{"formula": "tetragonal LaNiCuSn2", "sg": "P4/nmm, no. 129", "xc": "r2SCAN meta-GGA", "formation energy [eV per atom]": -0.52}
{"formula": "orthorhombic Ag5Au6Zn", "sg": "Cmmm, no. 65", "xc": "r2SCAN meta-GGA", "formation energy [eV per atom]": -0.09}
{"formula": "monoclinic LaZn3Ge2", "sg": "C2/m, no. 12", "xc": "r2SCAN meta-GGA", "formation energy [eV per atom]": -0.36}
{"formula": "orthorhombic RhCu2Zn4", "sg": "Cmmm, no. 65", "xc": "r2SCAN meta-GGA", "formation energy [eV per atom]": -0.18}
{"formula": "MgNiGe2", "sg": "P4/nmm", "xc": "r2SCAN meta-GGA", "formation energy [eV per atom]": -0.17}
{"formula": "monoclinic La8CoPdPt2", "sg": "P2/m, no. 10", "xc": "r2SCAN meta-GGA", "formation energy [eV per atom]": -0.53}
{"formula": "tetragonal CeRu4Sn6", "sg": "I-42m, no. 121", "xc": "r2SCAN meta-GGA", "formation energy [eV per atom]": -0.36}
{"formula": "tetragonal Ni4Pd15Au", "sg": "P4/mmm, no. 123", "xc": "r2SCAN meta-GGA", "formation energy [eV per atom]": 0.00}
{"formula": "monoclinic La2PtCu2", "sg": "C2/m, no. 12", "xc": "r2SCAN meta-GGA", "formation energy [eV per atom]": -0.57}
{"formula": "triclinic CsRb2CdF6", "sg": "P-1, no. 2", "xc": "r2SCAN meta-GGA", "formation energy [eV per atom]": -2.50}
{"formula": "monoclinic CuGa2Se3Cl", "sg": "Cm, no. 8", "xc": "r2SCAN+rVV10", "formation energy [eV per atom]": -0.73}
{"formula": "CaPbVCl6", "sg": "P-31c", "xc": "r2SCAN+U+rVV10", "formation energy [eV per atom]": -1.88}
{"formula": "orthorhombic Ag2MgF4", "sg": "Cmmm, no. 65", "xc": "r2SCAN meta-GGA", "formation energy [eV per atom]": -2.27}
{"formula": "monoclinic ordered LaNiGa0.5Al0.5", "sg": "Pm, no. 6", "xc": "r2SCAN meta-GGA", "formation energy [eV per atom]": -0.53}
{"formula": "Zr6CuP2", "sg": "P-62m", "xc": "r2SCAN meta-GGA", "formation energy [eV per atom]": -0.80}
{"formula": "YMg2Ga6", "sg": "P6/mmm", "xc": "r2SCAN meta-GGA", "formation energy [eV per atom]": -0.27}